Calculated properties

At the HSE06 on r²SCAN+rVV10 geometries level, a vacancy of O at the 180° domain wall on (010) in polar orthorhombic (Pca21) HfO2 (with the tetragonal pattern kept and the polar layers in register, at +1% biaxial strain across the polar axis, charge 0, defect at (0.25, 0.75, 0.25) of the non-polar parent's cell, 3-fold O site, one defect per 53 Å² of wall) (remark: not checked against measurements) shows an E_bind (defect–wall, positive when attractive) of 0.074 eV and a magnitude of ΔE between the domains on either side of the wall of 0.000 eV.
According to PBEsol on r²SCAN+rVV10 geometries, an interstitial O at the 180° domain wall on (100) in polar orthorhombic (Pca21) Hf0.5Zr0.5O2 (with the tetragonal pattern reversed and the polar layers in register, cations ordered in planes that alternate along c, charge -2, defect at (0, 0, 0.5) of the non-polar parent's cell, one defect per 51 Å² of wall) (remark: not checked against measurements; the extra O can hold its layer partly reversed; the wall slides freely from some places; uncorrected for its images' field, which can attract the wall) has an E_bind (defect–wall, positive when attractive) of 0.372 eV.
According to r²SCAN+rVV10, gadolinium substituted on the hafnium site at the 180° domain wall on (110) in ferroelectric Pca2_1 Hf₀.₅Zr₀.₅O₂ (tetragonal distortion reversed and polar layers not offset, cation ordering in planes alternating along c, charge -1, defect at fractional (0, 0, 0) of the non-polar parent cell, areal density one defect per 74 Å² of wall) (remark: not checked against measurements; uncorrected for its images' field, which can attract the wall) has an E_bind (defect–wall, positive when attractive) of 0.051 eV and a magnitude of ΔE between the domains on either side of the wall of 0.000 eV.
At the PBEsol on r²SCAN+rVV10 geometries level, the gallium impurity occupying the titanium site at a head-to-tail 90° domain wall parallel to (101) in the tetragonal phase of PbTiO₃ (charge: -1, defect position (nonpolar parent cell): (0.5, 0.5, 0.5), domain-wall area per defect: 89 Å²) (remark: not checked against measurements; the periodic cell distorts the wall's potential step; uncorrected for its images' field, which can attract the wall) shows an E_bind (defect–wall, positive when attractive) of 0.075 eV and a magnitude of ΔE between the domains on either side of the wall of 0.001 eV.